Within r2SCAN+U, monoclinic V2O3F3 (C2, no. 5) is found to have an electron band mass of 3.30 m_0.

Within r2SCAN+rVV10, monoclinic TlHgRuCl6 (C2, no. 5) is found to have an electron band mass of 5.30 m_0.